AM05 predicts that In3Hf (I4/mmm, No. 139) (remark: doubtful: it includes the strain energy of another functional's geometry) has a formation energy from the elements of -0.13 eV/atom.
DFT (r2SCAN) gives BiK2SbS2Te2 (P21/m, No. 11) (2 + 2 superlattice) (remark: doubtful: it includes the strain energy of another functional's geometry) a formation energy from the elements of -0.75 eV/atom.
DFT (r2SCAN) gives Zn2NiCuGe (P2/m, No. 10) (1 + 1 superlattice) a formation energy from the elements of -0.12 eV/atom.
PET-OMat-S (machine-learned potential) gives PbSn2GaIr4 (P-6m2, No. 187) (2 + 2 superlattice) a formation energy from the elements of -0.07 eV/atom.
DFT (LDA) gives MnCo2Al2Ga2 (P4mm) (1 + 1 superlattice) (remark: doubtful: it includes the strain energy of another functional's geometry) a formation energy from the elements of -0.36 eV/atom.
In the lab, TiS2 (α, P-3m1) shows a formation enthalpy of -97.3 kcal/mol, or -1.41 eV/atom (298 K). DFT (PBEsol) predicts that TiS2 (I-42d, No. 122) has a formation energy from the elements of -1.03 eV/atom.
optB86b-vdW predicts that NiGe (P6/mmm, No. 191) (remark: doubtful: it includes the strain energy of another functional's geometry) has a formation energy from the elements of -0.22 eV/atom.
In the lab, Ni2B (I4/mcm) shows a formation enthalpy of -63.8 kJ/mol (tetragonal, 298 K). MACE-MPA-0 (machine-learned potential) predicts that Ni2B (I4/mcm, No. 140) has a formation energy from the elements of -0.29 eV/atom.